When the [TaOF4(OH)]²⁻ dianion in the aqueous phase (octahedral, spin multiplicity 1) is calculated with B3LYP-D4/C-PCM with 12 explicit outer waters, the mean distance from tantalum to the coordinated fluorine atoms is 2.019 Å, the average Ta–O(oxo) bond length is 1.800 Å, the d_avg(Ta–OH) is 1.974 Å, the no. of H-bonds donated to outer H₂O is 1 and the count of accepted hydrogen bonds from outer-sphere water is 9.